First-principles data

Task: estimate the DFT (r2SCAN) result for tetragonal LuNi2B2C (I4/mmm).
Answer: resistivity times mean free path along worst axis 10.2 ×10⁻¹⁶ Ω m²

Q: What does DFT (r2SCAN) give for the 193Ir Mössbauer spectrum of orthorhombic Sr3Ir2Ga9 (Immm)?
A: The isomer shift against Ir metal (Ir) is -0.20 mm/s.

Q: What does DFT (r2SCAN) give for hexagonal La3CuIn3Ge2 (P-62m)?
A: The bulk modulus is 67 GPa.

Task: estimate the r²SCAN+rVV10 result for monoclinic ZrTaSe4 (C2/m).
Answer: interband ε2 (3 eV) 3.6 and interband ε2 (5 eV) 9.6

Task: estimate the r²SCAN+rVV10 result for rhombohedral TlIrCl6 (R-3m).
Answer: field gradient Vzz (Tl) -15.7 ×10²¹ V/m², field gradient's asymmetry (Tl) 0.00, field gradient Vzz (Cl) -19.2 ×10²¹ V/m², field gradient's asymmetry (Cl) 0.59, quadrupole coupling size (Cl) 37.9 MHz and highest NQR line (Cl) 20.0 MHz

Task: estimate the r²SCAN+U result for rhombohedral Ni5Sb(PO4)6 (R3).
Answer: largest spin moment within a sphere 1.84 μB

Q: What does DFT (r2SCAN) give for monoclinic Ni2RhBi4 (C2/m)?
A: The interband ε2 (0.5 eV) is 79, the interband ε2 (0.75 eV) is 61, the interband ε2 (1 eV) is 51, the interband ε2 (1.25 eV) is 40, the interband ε2 (1.5 eV) is 27 and the interband ε2 (2 eV) is 19.

Q: What does r²SCAN+rVV10 give for monoclinic Bi3InS6 (P21/m)?
A: The elastic constant (C46) is 5.0 GPa.